Relaxed structures from a DFT study of Ir on Mg's site in MgZnO2 (Pmc21)

They can include metastable forms and reference structures, such as a clean host or a free molecule. Learned potentials proposed many of the starting structures, and made any amorphous part.

A periodic cell (IrMg15O32Zn16, charge +1), relaxed in r2SCAN with forces of up to 0.38 eV/Å left:
64
Lattice="-6.5291 5.614 5.1527 -6.5291 5.614 -5.1527 -6.5291 -5.614 5.1527" pbc="T T T"
Mg -9.785 4.639 -2.565
Mg -6.489 4.606 -2.637
O -8.122 3.773 -1.992
O -4.88 3.77 -1.96
O -9.857 6.5 -1.925
Mg -9.697 0.858 -0.074
Mg -3.385 0.915 -0.076
Zn -11.246 9.303 -0.076
Mg -6.543 0.95 -0.015
Zn -11.439 3.649 -0.015
Zn -8.134 3.738 0.014
Zn -4.898 3.764 0.036
Mg -13.037 6.576 0.005
Mg -9.811 6.501 0.051
Ir -13.29 1.093 0.421
O -12.826 10.293 0.541
O -11.319 1.674 0.563
O -8.159 1.857 0.587
O -4.942 1.872 0.578
O -9.816 4.611 0.598
O -13.024 4.677 0.6
O -6.531 4.757 0.628
O -11.409 7.474 0.594
Mg -9.783 -0.938 2.582
Mg -6.502 -0.948 2.562
Zn -11.327 1.878 2.555
Zn -8.143 1.874 2.58
Zn -4.934 1.869 2.559
Mg -9.782 4.626 2.563
Mg -13.034 4.654 2.576
Mg -6.514 4.717 2.649
Zn -14.674 7.499 2.57
Zn -11.442 7.506 2.576
Zn -14.905 1.967 2.662
O -13.14 0.968 2.809
O -8.142 -1.856 3.122
O -4.86 3.764 3.108
O -16.32 6.541 3.121
O -9.813 6.51 3.121
O -4.893 -1.891 3.163
O -9.775 0.927 3.221
O -6.534 0.909 3.189
O -11.413 3.719 3.17
O -14.682 3.797 3.19
O -8.134 3.764 3.166
O -13.057 6.528 3.167
Mg -13.063 0.951 5.028
Zn -8.159 -1.722 5.073
Zn -8.087 3.808 5.14
Mg -9.783 1.018 5.193
Zn -14.62 3.715 5.189
Zn -11.39 3.722 5.173
O -9.788 -0.866 5.725
O -14.669 1.808 5.718
O -8.122 1.922 5.736
O -13.005 4.694 5.745
O -8.48 -3.57 5.761
O -11.482 1.837 5.76
O -16.226 4.657 5.77
O -9.755 4.692 5.756
Mg -9.77 -0.934 7.676
Zn -14.715 1.877 7.728
Zn -11.478 1.842 7.787
O -13.151 0.975 8.615

A periodic cell (IrMg15O32Zn16, charge +1, atomic moments summing to 1.8 μB), relaxed in r2SCAN with forces of up to 0.33 eV/Å left:
64
Lattice="-6.5291 5.614 5.1527 -6.5291 5.614 -5.1527 -6.5291 -5.614 5.1527" pbc="T T T"
Mg -6.511 4.519 -2.59
Mg -9.782 4.652 -2.573
O -8.163 3.741 -1.97
O -4.868 3.739 -1.956
O -9.799 6.524 -1.953
Zn -11.268 9.272 -0.079
Mg -9.765 0.952 -0.037
Mg -6.524 0.967 -0.017
Mg -3.284 0.957 -0.037
Zn -8.152 3.743 0.023
Zn -11.431 3.81 -0.046
Zn -4.888 3.751 0.033
Mg -9.766 6.547 0.025
Mg -13.047 6.599 0.015
Ir -13.202 0.84 0.369
O -11.338 1.941 0.583
O -8.151 1.86 0.586
O -4.895 1.863 0.583
O -13.043 4.723 0.612
O -9.787 4.683 0.601
O -6.525 4.747 0.597
O -11.387 7.451 0.597
O -12.964 10.055 0.579
Mg -9.795 -0.945 2.579
Mg -6.518 -0.928 2.56
Zn -11.336 1.931 2.563
Zn -8.154 1.856 2.569
Zn -4.908 1.853 2.562
Zn -14.815 1.962 2.601
Mg -13.047 4.672 2.585
Mg -9.795 4.655 2.565
Mg -6.525 4.66 2.602
Zn -14.7 7.476 2.58
Zn -11.414 7.478 2.581
O -13.09 0.889 2.78
O -8.146 -1.852 3.12
O -4.903 -1.865 3.133
O -8.163 3.745 3.138
O -4.871 3.747 3.116
O -9.799 0.923 3.205
O -6.528 0.928 3.196
O -14.683 3.79 3.202
O -11.424 3.76 3.2
O -16.35 6.542 3.154
O -13.056 6.547 3.168
O -9.776 6.526 3.156
Mg -13.059 0.952 5.02
Zn -8.153 -1.712 5.084
Zn -8.207 3.703 5.102
Mg -9.816 0.978 5.18
Zn -14.661 3.762 5.196
Zn -11.421 3.757 5.195
O -8.286 -3.558 5.744
O -14.642 1.848 5.73
O -8.172 1.859 5.748
O -9.797 -0.888 5.751
O -11.484 1.852 5.75
O -16.304 4.711 5.761
O -13.04 4.721 5.753
O -9.766 4.708 5.757
Mg -9.779 -0.935 7.709
Zn -14.682 1.873 7.745
Zn -11.477 1.858 7.773
O -13.105 0.885 8.581

A periodic cell (IrMg15O32Zn16, charge +1, atomic moments summing to 3.7 μB), relaxed in r2SCAN with forces of up to 0.23 eV/Å left:
64
Lattice="-6.5291 5.614 5.1527 -6.5291 5.614 -5.1527 -6.5291 -5.614 5.1527" pbc="T T T"
Mg -9.782 4.68 -2.569
Mg -6.519 4.704 -2.581
O -8.146 3.774 -2.015
O -4.897 3.767 -2.006
O -9.801 6.531 -1.933
Mg -9.808 0.945 0.002
Mg -3.334 0.939 0.006
Mg -6.554 0.97 0.012
Zn -11.428 3.771 0.004
Zn -8.17 3.752 -0.028
Zn -4.897 3.753 -0.023
Mg -9.809 6.571 0.034
Zn -11.406 9.371 -0.005
O -11.476 1.865 0.574
O -8.191 1.878 0.585
O -4.917 1.881 0.596
O -13.056 4.718 0.612
O -9.795 4.695 0.606
O -6.531 4.675 0.586
O -11.431 7.501 0.601
O -13.063 10.353 0.569
Mg -6.5 4.515 2.522
Mg -9.798 -0.94 2.571
Mg -6.516 -0.943 2.574
Zn -11.446 1.868 2.59
Zn -8.165 1.867 2.567
Zn -4.889 1.854 2.582
Mg -9.788 4.65 2.572
Mg -16.314 4.668 2.577
Mg -13.052 4.678 2.588
Zn -14.652 7.5 2.577
Zn -11.447 7.498 2.583
Zn -14.686 1.877 2.792
O -11.423 3.753 3.147
O -8.158 -1.852 3.18
O -4.886 -1.851 3.17
O -13.047 0.93 3.237
O -9.801 0.929 3.155
O -6.533 0.924 3.178
O -4.862 3.727 3.173
O -14.682 3.777 3.186
O -8.158 3.752 3.167
O -16.276 6.536 3.189
O -13.046 6.541 3.197
O -9.796 6.534 3.187
Ir -6.828 -4.472 4.842
Mg -9.78 0.974 5.122
Mg -6.523 0.981 5.148
Zn -8.181 3.75 5.149
Zn -11.432 3.762 5.131
Zn -8.164 -1.763 5.158
Mg -13.035 0.945 5.205
Zn -14.68 3.773 5.173
O -11.4 1.882 5.718
O -8.156 1.875 5.739
O -9.803 -0.897 5.752
O -14.683 1.866 5.754
O -16.319 4.697 5.763
O -13.049 4.707 5.763
O -9.801 4.703 5.764
O -8.255 -3.696 5.931
Zn -14.764 1.913 7.702
Zn -11.238 1.949 7.655
O -12.857 0.826 8.142

A periodic cell (IrMg15O32Zn16, charge +3), relaxed in r2SCAN with forces of up to 0.51 eV/Å left:
64
Lattice="-6.5291 5.614 5.1527 -6.5291 5.614 -5.1527 -6.5291 -5.614 5.1527" pbc="T T T"
Mg -9.792 4.655 -2.557
Mg -6.528 4.531 -2.548
O -8.17 3.75 -1.96
O -4.886 3.75 -1.96
O -9.803 6.52 -1.922
Mg -9.706 0.92 -0.057
Mg -3.35 0.92 -0.056
Zn -11.433 3.907 -0.071
Zn -11.257 9.256 -0.077
Mg -6.529 0.979 0.011
Zn -8.151 3.746 0.032
Zn -4.906 3.746 0.032
Mg -13.057 6.584 0.033
Mg -9.791 6.554 0.061
Ir -13.056 0.943 0.387
O -13.058 10.299 0.543
O -11.435 1.864 0.554
O -8.169 1.872 0.609
O -4.887 1.872 0.609
O -13.058 4.684 0.639
O -9.805 4.668 0.611
O -6.528 4.741 0.628
O -11.425 7.482 0.621
Mg -9.794 -0.959 2.595
Mg -6.528 -0.933 2.557
O -13.058 0.918 2.583
Zn -8.137 1.847 2.588
Zn -4.919 1.848 2.588
Mg -13.057 4.672 2.622
Mg -9.798 4.655 2.569
Mg -6.529 4.651 2.63
Zn -14.688 7.475 2.61
Zn -11.427 7.476 2.609
Zn -14.816 1.927 2.693
Zn -11.299 1.927 2.694
O -8.145 -1.869 3.15
O -4.911 -1.87 3.15
O -9.782 0.906 3.231
O -6.528 0.911 3.219
O -8.169 3.746 3.154
O -4.887 3.747 3.154
O -14.69 3.756 3.203
O -11.423 3.756 3.203
O -16.337 6.522 3.157
O -13.057 6.544 3.195
O -9.778 6.523 3.157
Zn -8.153 -1.708 5.081
Zn -8.329 3.642 5.075
Mg -9.794 0.94 5.214
Mg -13.057 0.965 5.206
Zn -14.675 3.766 5.205
Zn -11.44 3.765 5.204
O -8.15 -3.751 5.705
O -9.78 -0.946 5.763
O -14.667 1.858 5.76
O -11.448 1.857 5.76
O -8.16 1.868 5.773
O -16.339 4.713 5.776
O -13.057 4.719 5.752
O -9.776 4.713 5.775
Mg -9.787 -0.96 7.722
Zn -14.694 1.872 7.768
Zn -11.421 1.871 7.769
O -13.058 0.914 8.621

A periodic cell (IrMg15O32Zn16, charge -1), relaxed in r2SCAN with forces of up to 0.10 eV/Å left:
64
Lattice="-6.5291 5.614 5.1527 -6.5291 5.614 -5.1527 -6.5291 -5.614 5.1527" pbc="T T T"
Mg -6.558 4.765 -2.52
O -4.924 3.762 -2.054
O -8.18 3.752 -2.02
O -9.807 6.54 -2.018
Mg -9.652 0.902 -0.107
Zn -4.889 3.727 -0.059
Zn -11.44 3.884 -0.077
Mg -9.83 6.646 -0.055
Mg -6.463 0.949 -0.034
Mg -3.239 0.892 -0.039
Zn -8.191 3.731 -0.027
Zn -11.498 9.498 0.012
Ir -12.614 1.21 0.496
O -8.08 1.835 0.549
O -11.479 7.556 0.532
O -4.835 1.843 0.554
O -10.924 2.139 0.61
O -6.526 4.536 0.601
O -13.08 4.75 0.575
O -9.786 4.782 0.551
O -13.2 10.41 0.611
Mg -6.562 -0.969 2.53
Mg -3.275 -0.947 2.545
Zn -8.216 1.842 2.528
Zn -4.903 1.87 2.541
Mg -13.064 4.647 2.544
Mg -9.831 4.634 2.515
Zn -14.661 7.503 2.528
Zn -11.443 7.493 2.517
Mg -9.807 -0.948 2.557
Zn -14.596 1.797 2.631
Mg -6.561 4.597 2.571
Zn -11.543 1.788 2.735
O -4.914 -1.836 3.116
O -6.544 0.912 3.124
O -14.695 3.728 3.099
O -8.212 3.723 3.138
O -16.275 6.495 3.097
O -13.052 6.522 3.148
O -8.183 -1.862 3.178
O -9.806 0.898 3.204
O -11.451 3.738 3.151
O -4.913 3.745 3.177
O -9.848 6.507 3.154
O -13.138 0.874 3.558
Mg -6.549 0.995 5.088
Zn -14.695 3.741 5.091
Zn -11.453 3.698 5.135
Zn -8.231 3.769 5.12
Zn -8.104 -1.979 5.161
Mg -9.777 0.919 5.169
Mg -13.091 0.921 5.546
O -8.125 -3.905 5.74
O -9.759 -0.987 5.716
O -14.798 1.935 5.736
O -8.156 1.888 5.7
O -16.313 4.7 5.735
O -13.076 4.695 5.716
O -9.85 4.675 5.741
O -11.351 1.867 5.752
Mg -9.81 -1.001 7.68
O -13.107 0.895 7.706
Zn -14.756 1.876 7.737
Zn -11.436 1.85 7.803

A periodic cell (IrMg15O32Zn16, charge -1, atomic moments summing to 1.9 μB), relaxed in r2SCAN with forces of up to 0.50 eV/Å left:
64
Lattice="-6.5291 5.614 5.1527 -6.5291 5.614 -5.1527 -6.5291 -5.614 5.1527" pbc="T T T"
Mg -6.557 4.737 -2.541
O -8.182 3.748 -2.015
O -4.916 3.76 -2.048
O -9.81 6.531 -2.015
Mg -9.671 0.916 -0.066
Zn -4.882 3.725 -0.057
Zn -11.427 3.888 -0.058
Mg -9.819 6.633 -0.056
Mg -6.474 0.948 -0.035
Mg -3.254 0.908 -0.028
Zn -8.185 3.734 -0.026
Zn -11.474 9.461 0.004
Ir -12.577 1.172 0.311
O -11.462 7.527 0.534
O -8.082 1.843 0.557
O -4.857 1.848 0.56
O -6.52 4.553 0.581
O -13.072 4.742 0.58
O -9.766 4.783 0.567
O -13.18 10.281 0.615
O -10.92 2.172 0.722
Mg -6.552 -0.966 2.538
Mg -3.275 -0.955 2.546
Zn -8.207 1.835 2.536
Zn -4.9 1.869 2.543
Mg -9.823 4.644 2.531
Mg -13.065 4.66 2.549
Zn -14.674 7.494 2.537
Zn -11.445 7.494 2.517
Mg -9.803 -0.949 2.559
Zn -14.628 1.819 2.615
Mg -6.56 4.585 2.555
Zn -11.518 1.812 2.711
O -4.909 -1.844 3.131
O -6.539 0.912 3.135
O -14.695 3.744 3.106
O -8.209 3.715 3.137
O -16.285 6.506 3.132
O -8.178 -1.857 3.169
O -9.807 0.898 3.202
O -4.906 3.743 3.166
O -11.453 3.752 3.16
O -13.054 6.531 3.15
O -9.847 6.519 3.162
O -13.111 0.897 3.47
Mg -6.546 0.987 5.101
Zn -14.689 3.749 5.093
Zn -11.453 3.704 5.146
Zn -8.24 3.734 5.12
Zn -8.121 -1.944 5.153
Mg -9.794 0.926 5.167
Mg -13.088 0.924 5.495
O -9.774 -0.965 5.723
O -14.781 1.932 5.713
O -8.167 1.858 5.71
O -16.306 4.697 5.742
O -13.072 4.699 5.725
O -9.841 4.679 5.74
O -8.185 -3.823 5.761
O -11.368 1.872 5.762
Mg -9.808 -0.983 7.687
O -13.135 0.882 7.721
Zn -14.77 1.887 7.718
Zn -11.459 1.834 7.821

A periodic cell (IrMg15O32Zn16, charge -3), relaxed in r2SCAN with forces of up to 0.23 eV/Å left:
64
Lattice="-6.5291 5.614 5.1527 -6.5291 5.614 -5.1527 -6.5291 -5.614 5.1527" pbc="T T T"
Mg -9.726 4.708 -2.628
Mg -6.53 4.762 -2.538
O -8.148 3.744 -1.953
O -4.868 3.768 -1.953
O -9.775 6.548 -1.942
Zn -11.217 9.283 -0.068
Mg -6.503 0.95 -0.048
Mg -3.207 0.891 0.002
Mg -9.781 0.958 -0.008
Zn -8.134 3.719 0.025
Zn -4.853 3.739 0.026
Zn -11.412 3.781 0.016
Mg -9.725 6.545 0.009
O -8.119 1.822 0.563
O -4.886 1.831 0.552
O -11.235 1.996 0.628
O -9.734 4.707 0.624
O -13.021 4.839 0.565
O -11.347 7.421 0.578
O -6.506 4.551 0.698
O -12.8 9.922 0.705
Mg -9.794 -0.938 2.544
Mg -6.478 -0.925 2.532
Zn -14.545 1.734 2.528
Zn -11.573 1.794 2.512
Zn -8.173 1.864 2.541
Zn -4.83 1.851 2.52
Mg -13.063 4.671 2.518
Zn -14.667 7.522 2.523
Mg -9.8 4.637 2.584
Zn -11.411 7.531 2.555
Mg -6.519 4.632 2.702
O -8.128 -1.79 3.101
O -9.794 0.924 3.136
O -6.501 0.951 3.149
O -14.653 3.717 3.128
O -11.464 3.745 3.094
O -4.816 3.734 3.115
O -13.049 6.542 3.137
O -4.851 -1.792 3.184
O -8.184 3.712 3.164
O -16.256 6.521 3.178
O -9.837 6.517 3.164
O -12.956 0.907 3.58
Zn -8.13 -1.633 5.069
Mg -9.801 1.057 5.088
Mg -6.509 1.092 5.116
Zn -14.657 3.696 5.114
Zn -11.54 3.688 5.062
Zn -8.209 3.952 5.2
Ir -7.156 -5.03 5.605
Mg -13.028 0.918 5.577
O -8.448 -3.367 5.677
O -9.811 -0.782 5.726
O -8.169 1.945 5.696
O -16.234 4.713 5.737
O -13.094 4.718 5.727
O -14.734 1.901 5.818
O -11.351 1.918 5.787
O -10.051 4.652 5.76
Mg -9.735 -0.955 7.672
O -12.992 0.935 7.778
Zn -11.346 1.931 7.794
Zn -14.676 1.859 7.905

A periodic cell (IrMg15O32Zn16, charge -2, atomic moments summing to 1 μB), relaxed in r2SCAN with forces of up to 0.57 eV/Å left:
64
Lattice="-6.5291 5.614 5.1527 -6.5291 5.614 -5.1527 -6.5291 -5.614 5.1527" pbc="T T T"
Mg -9.758 4.689 -2.602
Mg -6.503 4.749 -2.466
O -8.149 3.761 -1.974
O -4.853 3.758 -1.961
O -9.756 6.548 -1.97
Zn -11.248 9.289 -0.062
Mg -3.24 0.895 -0.022
Mg -9.785 0.967 -0.003
Mg -6.511 0.959 -0.038
Zn -8.152 3.728 0.009
Zn -4.851 3.734 0.019
Zn -11.425 3.764 0.015
Mg -9.743 6.555 -0.01
O -8.127 1.839 0.568
O -4.88 1.834 0.558
O -11.259 1.981 0.648
O -6.507 4.561 0.645
O -9.752 4.713 0.6
O -13.033 4.809 0.576
O -11.368 7.439 0.572
O -12.851 9.962 0.73
Mg -9.784 -0.938 2.546
Mg -6.494 -0.931 2.541
Zn -8.165 1.866 2.547
Zn -4.836 1.852 2.531
Mg -13.056 4.681 2.535
Zn -14.664 7.524 2.53
Zn -14.538 1.77 2.596
Zn -11.519 1.822 2.557
Mg -9.797 4.645 2.558
Mg -6.522 4.635 2.64
Zn -11.409 7.515 2.556
O -8.136 -1.81 3.125
O -6.5 0.946 3.149
O -14.659 3.732 3.124
O -4.841 3.74 3.128
O -11.448 3.764 3.115
O -13.046 6.551 3.147
O -4.872 -1.805 3.184
O -9.778 0.919 3.152
O -8.178 3.727 3.157
O -16.261 6.536 3.181
O -9.82 6.52 3.159
O -12.965 0.929 3.548
Zn -8.136 -1.672 5.09
Mg -9.785 1.031 5.106
Mg -6.512 1.056 5.117
Zn -14.657 3.719 5.111
Zn -11.512 3.706 5.085
Zn -8.228 3.901 5.165
Ir -7.106 -5.026 5.608
Mg -13.024 0.936 5.551
O -8.391 -3.45 5.703
O -9.798 -0.821 5.741
O -8.155 1.938 5.699
O -16.259 4.712 5.735
O -13.083 4.72 5.733
O -14.74 1.91 5.777
O -11.337 1.92 5.772
O -9.983 4.661 5.767
Mg -9.751 -0.943 7.696
O -13.005 0.938 7.746
Zn -14.688 1.868 7.828
Zn -11.353 1.924 7.778

A periodic cell (IrMg15O32Zn16, atomic moments summing to 0.9 μB), relaxed in r2SCAN:
64
Lattice="-6.5291 5.614 5.1527 -6.5291 5.614 -5.1527 -6.5291 -5.614 5.1527" pbc="T T T"
Mg -6.562 4.734 -2.48
O -4.915 3.759 -2.053
O -8.19 3.75 -2.019
O -9.817 6.527 -2.004
Mg -9.641 0.913 -0.093
Zn -4.878 3.722 -0.059
Zn -11.415 3.895 -0.07
Mg -3.238 0.905 -0.032
Mg -6.467 0.961 -0.022
Zn -8.184 3.734 -0.03
Mg -9.835 6.621 -0.04
Zn -11.481 9.427 0.006
Ir -12.699 1.167 0.392
O -4.83 1.848 0.566
O -8.092 1.851 0.563
O -11.047 2.06 0.645
O -6.519 4.557 0.555
O -13.074 4.707 0.578
O -9.784 4.755 0.574
O -11.479 7.525 0.551
O -13.175 10.427 0.636
Mg -6.555 -0.974 2.535
Mg -3.28 -0.953 2.54
Zn -8.188 1.851 2.543
Mg -9.812 4.646 2.541
Mg -6.551 4.598 2.528
Zn -14.664 7.498 2.535
Zn -11.44 7.485 2.539
Mg -9.801 -0.956 2.553
Zn -4.908 1.867 2.551
Mg -13.068 4.658 2.554
Zn -14.648 1.823 2.694
Zn -11.503 1.808 2.794
O -4.91 -1.853 3.131
O -6.539 0.901 3.137
O -14.704 3.746 3.104
O -11.446 3.745 3.137
O -8.189 3.733 3.149
O -16.291 6.513 3.115
O -8.18 -1.87 3.175
O -9.794 0.898 3.187
O -4.92 3.746 3.179
O -13.055 6.527 3.159
O -9.825 6.52 3.162
O -13.108 0.903 3.477
Zn -8.137 -1.941 5.148
Mg -6.547 0.968 5.101
Zn -11.456 3.725 5.131
Zn -14.704 3.757 5.097
Zn -8.232 3.757 5.121
Mg -9.763 0.925 5.158
Mg -13.083 0.933 5.498
O -9.764 -0.972 5.724
O -14.792 1.932 5.695
O -11.347 1.879 5.705
O -8.143 1.888 5.706
O -16.343 4.712 5.73
O -13.08 4.702 5.719
O -9.835 4.684 5.735
O -8.104 -3.89 5.775
Mg -9.821 -0.983 7.69
O -13.099 0.899 7.683
Zn -14.749 1.88 7.698
Zn -11.427 1.856 7.742

A periodic cell (IrMg15O32Zn16, atomic moments summing to 2.7 μB), relaxed in r2SCAN with forces of up to 0.37 eV/Å left:
64
Lattice="-6.5291 5.614 5.1527 -6.5291 5.614 -5.1527 -6.5291 -5.614 5.1527" pbc="T T T"
Mg -9.775 4.666 -2.579
Mg -6.5 4.648 -2.526
O -4.865 3.743 -1.97
O -8.15 3.754 -1.99
O -9.774 6.537 -1.978
Zn -11.272 9.267 -0.056
Mg -9.812 0.955 -0.009
Mg -6.544 0.963 -0.014
Mg -3.284 0.96 -0.02
Zn -8.155 3.74 0.002
Zn -4.887 3.746 0.013
Zn -11.438 3.756 -0.01
Mg -9.766 6.536 -0.005
Mg -13.046 6.604 -0.007
O -11.428 1.886 0.594
O -8.176 1.859 0.581
O -4.914 1.859 0.577
O -13.043 4.739 0.601
O -9.787 4.676 0.599
O -6.527 4.685 0.61
O -11.385 7.431 0.588
O -12.942 10.018 0.65
Mg -9.79 -0.943 2.569
Mg -6.511 -0.939 2.561
Zn -14.669 1.893 2.624
Zn -11.44 1.874 2.576
Zn -8.162 1.864 2.565
Zn -4.883 1.854 2.556
Mg -6.517 4.641 2.584
Mg -13.047 4.676 2.569
Mg -9.787 4.654 2.566
Zn -14.687 7.485 2.571
Zn -11.419 7.483 2.575
O -8.149 -1.841 3.135
O -4.865 3.743 3.134
O -4.884 -1.837 3.161
O -13.051 0.916 3.231
O -9.799 0.928 3.17
O -6.524 0.931 3.175
O -8.157 3.744 3.156
O -14.677 3.781 3.172
O -11.423 3.761 3.159
O -16.312 6.54 3.18
O -13.054 6.544 3.172
O -9.79 6.527 3.169
Zn -8.16 -1.711 5.101
Mg -9.811 0.993 5.139
Zn -8.188 3.738 5.133
Zn -11.429 3.757 5.146
Mg -13.048 0.956 5.203
Zn -14.667 3.751 5.157
Ir -6.803 -4.855 5.317
O -9.813 -0.865 5.746
O -14.692 1.87 5.735
O -8.168 1.86 5.733
O -13.048 4.713 5.749
O -8.326 -3.53 5.777
O -11.426 1.89 5.751
O -16.295 4.705 5.756
O -9.794 4.704 5.755
Mg -9.776 -0.936 7.709
Zn -14.699 1.879 7.731
Zn -11.402 1.893 7.748
O -13.045 0.925 8.223

A periodic cell (IrMg15O32Zn16, charge +2, atomic moments summing to 0.9 μB), relaxed in r2SCAN with forces of up to 0.40 eV/Å left:
64
Lattice="-6.5291 5.614 5.1527 -6.5291 5.614 -5.1527 -6.5291 -5.614 5.1527" pbc="T T T"
Mg -6.528 4.477 -2.551
Mg -9.789 4.658 -2.559
O -8.186 3.733 -1.947
O -4.87 3.731 -1.947
O -9.781 6.533 -1.944
Zn -11.455 3.885 -0.057
Zn -11.277 9.257 -0.07
Mg -9.782 0.965 -0.023
Mg -6.529 0.984 0.007
Mg -3.275 0.966 -0.023
Zn -8.167 3.75 0.042
Zn -4.89 3.75 0.042
Mg -13.057 6.606 0.03
Mg -9.772 6.558 0.04
Ir -13.058 0.808 0.4
O -8.181 1.869 0.602
O -4.876 1.869 0.602
O -11.481 1.972 0.573
O -13.058 4.736 0.638
O -9.81 4.684 0.614
O -6.528 4.737 0.615
O -11.401 7.463 0.62
O -13.056 10.085 0.572
Mg -9.797 -0.956 2.594
Mg -6.528 -0.918 2.561
O -13.057 0.854 2.645
Zn -14.779 1.939 2.635
Zn -11.337 1.939 2.636
Zn -8.152 1.852 2.58
Zn -4.905 1.852 2.58
Mg -6.528 4.638 2.615
Mg -16.311 4.667 2.578
Mg -13.057 4.684 2.613
Mg -9.803 4.668 2.578
Zn -14.711 7.464 2.61
Zn -11.404 7.462 2.61
O -8.143 -1.858 3.14
O -4.914 -1.858 3.141
O -8.177 3.744 3.145
O -4.879 3.744 3.144
O -9.805 0.919 3.209
O -6.528 0.933 3.211
O -14.685 3.766 3.211
O -11.429 3.767 3.211
O -16.362 6.532 3.18
O -9.752 6.532 3.18
O -13.057 6.557 3.192
Zn -8.131 -1.728 5.095
Mg -13.057 0.954 5.138
Zn -8.307 3.644 5.083
Mg -9.813 0.944 5.193
Zn -14.68 3.77 5.209
Zn -11.434 3.77 5.209
O -8.105 -3.641 5.725
O -9.776 -0.929 5.767
O -8.185 1.849 5.773
O -14.65 1.856 5.758
O -11.465 1.856 5.758
O -16.344 4.727 5.773
O -13.057 4.727 5.757
O -9.77 4.727 5.773
Zn -14.656 1.87 7.776
Zn -11.457 1.869 7.776
O -13.057 0.86 8.612

A periodic cell (IrMg15O32Zn16, charge +2, atomic moments summing to 0.9 μB), relaxed in r2SCAN with forces of up to 0.33 eV/Å left:
64
Lattice="-6.5291 5.614 5.1527 -6.5291 5.614 -5.1527 -6.5291 -5.614 5.1527" pbc="T T T"
Mg -9.79 4.649 -2.565
Mg -6.505 4.567 -2.585
O -8.147 3.761 -1.983
O -4.879 3.758 -1.959
O -9.84 6.511 -1.926
Mg -9.709 0.893 -0.064
Mg -3.374 0.932 -0.069
Zn -11.26 9.288 -0.076
Mg -6.54 0.969 -0.005
Zn -8.144 3.746 0.015
Zn -11.426 3.777 -0.041
Zn -4.907 3.76 0.034
Mg -13.048 6.568 0.016
Mg -9.803 6.532 0.053
Ir -13.158 1.008 0.392
O -11.357 1.772 0.579
O -8.168 1.869 0.594
O -4.921 1.878 0.595
O -9.809 4.645 0.605
O -13.046 4.665 0.617
O -6.534 4.762 0.612
O -11.422 7.48 0.6
O -12.923 10.278 0.557
Mg -9.787 -0.948 2.588
Mg -6.515 -0.938 2.562
Zn -11.301 1.914 2.625
Zn -8.143 1.869 2.58
Zn -4.934 1.867 2.575
Mg -9.789 4.647 2.567
Mg -13.049 4.663 2.598
Mg -6.522 4.694 2.623
Zn -14.685 7.486 2.583
Zn -11.437 7.492 2.583
O -13.104 0.952 2.698
Zn -14.879 1.952 2.665
O -8.144 -1.862 3.135
O -4.879 3.765 3.131
O -16.336 6.538 3.139
O -9.796 6.523 3.136
O -4.902 -1.884 3.155
O -9.775 0.917 3.226
O -6.536 0.914 3.202
O -11.417 3.746 3.188
O -14.69 3.778 3.196
O -8.148 3.763 3.157
O -13.06 6.538 3.177
Zn -8.174 -1.725 5.08
Mg -13.062 0.965 5.064
Zn -8.196 3.719 5.105
Mg -9.793 0.981 5.202
Zn -14.646 3.744 5.196
Zn -11.413 3.753 5.19
O -8.325 -3.66 5.736
O -9.792 -0.901 5.75
O -14.664 1.833 5.727
O -11.473 1.852 5.75
O -8.141 1.89 5.75
O -16.282 4.686 5.771
O -13.03 4.713 5.751
O -9.755 4.713 5.76
Mg -9.781 -0.941 7.704
Zn -14.705 1.878 7.734
Zn -11.458 1.855 7.764
O -13.113 0.95 8.62

A periodic cell (IrMg15O32Zn16, charge +1, atomic moments summing to 1.8 μB), relaxed in r2SCAN with forces of up to 0.40 eV/Å left:
64
Lattice="-6.5291 5.614 5.1527 -6.5291 5.614 -5.1527 -6.5291 -5.614 5.1527" pbc="T T T"
Mg -6.526 4.545 -2.646
O -8.153 3.733 -1.978
O -4.896 3.734 -1.982
O -9.823 6.489 -1.947
Mg -9.689 0.875 -0.074
Mg -3.36 0.875 -0.073
Zn -11.413 3.763 -0.063
Zn -11.354 9.277 -0.063
Mg -6.523 0.921 -0.035
Zn -8.137 3.721 0.017
Zn -4.916 3.724 0.013
Mg -13.053 6.534 -0.001
Mg -9.783 6.527 0.026
Ir -13.054 1.037 0.357
O -13.057 10.098 0.545
O -8.127 1.834 0.571
O -4.92 1.837 0.571
O -11.206 1.884 0.59
O -13.053 4.639 0.589
O -9.788 4.654 0.582
O -6.526 4.735 0.614
O -11.414 7.43 0.582
Mg -9.794 4.63 2.54
Mg -9.792 -0.987 2.568
Mg -6.524 -0.973 2.552
Mg -3.256 -0.987 2.569
Zn -8.129 1.832 2.554
Zn -4.92 1.837 2.555
Zn -14.832 1.899 2.599
Zn -11.275 1.901 2.603
Mg -13.055 4.632 2.566
Mg -6.526 4.669 2.631
Zn -14.683 7.47 2.561
Zn -11.427 7.47 2.562
O -13.053 0.92 2.779
O -8.15 -1.897 3.122
O -4.897 -1.897 3.124
O -8.166 3.725 3.119
O -4.883 3.728 3.12
O -16.321 6.499 3.125
O -13.054 6.508 3.15
O -9.788 6.499 3.125
O -9.755 0.874 3.204
O -6.523 0.881 3.183
O -14.687 3.737 3.175
O -11.42 3.74 3.175
Mg -13.053 0.928 5.006
Zn -8.168 -1.851 5.09
Zn -8.229 3.66 5.09
Mg -9.796 0.915 5.177
Zn -14.666 3.704 5.173
Zn -11.438 3.704 5.171
O -8.371 -3.732 5.74
O -9.794 -0.959 5.734
O -14.642 1.804 5.723
O -11.465 1.805 5.724
O -8.163 1.814 5.735
O -16.309 4.651 5.745
O -13.052 4.674 5.74
O -9.799 4.652 5.747
Mg -9.783 -0.984 7.692
Zn -14.677 1.836 7.739
Zn -11.433 1.837 7.737
O -13.052 0.935 8.578
